We ran hybrid DFT (HSE06) on a H dopant on a Se site in orthorhombic Sb$_2$Se$_3$ (Pnma) (substitutional on Wyckoff site 4c, surrounded by 3 antimony atoms at a mean 2.87 Å, atoms taken from and returned to the pure elements) (remark: not checked against measurements) and found that its defect formation energy at mid-gap is 1.11 eV, its q minimizing the formation energy E$_f$(q) at E$_F$ = E$_g$/2 above the VBM is 1 e, its E$_{form}$ at the VBM (q = +1) is 0.38 eV and its E$_{form}$ at the VBM (q = -1) is 2.55 eV. When the reaction O3* → O2* + O* on Rh(111) precovered with 1.9 acac per nm² (1.57 nm² cell, acac: acetylacetonate) is calculated with RPBE//rev-vdW-DF2 (remark: the layer rearranges into a higher form than its reference, and a lower one may exist; no saddle, as the path falls straight to the products; a reactant or product has no intact minimum), the ΔE from the separately adsorbed products to the top of the proposed path is 2.15 eV and the apparent barrier along the proposed path, referenced to the gas-phase reactant is -1.88 eV. We ran transition-state theory on r²SCAN+rVV10 on the reaction [C4H12NSi]* + Zr(NMe2)4 → NMe2* + [C4H12NSi]Zr(NMe2)3* (Zr(NMe2)4 = tetrakis(dimethylamido)zirconium) at a full inhibitor layer of bis(dimethylamino)dimethylsilane (bound by SiMe2(NMe2)2 → SiC4H12N* + C2H6N*; 1.1 per nm²) on bare TiN(100) (1.78 nm² cell, gas at 10 Pa) (remark: not checked against measurements; a higher saddle may lie on the way; from a constrained structure, not a true saddle; other bonds change too; with estimated vibrations) and found that its base-10 logarithm of the reverse rate coefficient in s⁻¹ at 250 °C is 0.9. When a surface Al atom (bonded to 3 N, and to C of the adsorbate; 0.1 Å above the adsorbate-free surface's top heavy atom; one of 2 alike) beside intact adsorbed InMe3 on AlN(10$\bar{1}$0) (clean surface) (θ = 1.08 nm⁻²) is calculated with PBEsol ΔSCF on r²SCAN+rVV10 geometries (remark: its lab check passed, but had no case like this; partly dissociated, with a bond stretched by over 18%; its calibration, in a metal, may not carry over; at best metastable, as a reacted form is lower), the E$_B$(Al 2p3/2) (adsorbate-free surface E$_{vac}$ = 0, calibrated to one experimental line) is 77.40 eV.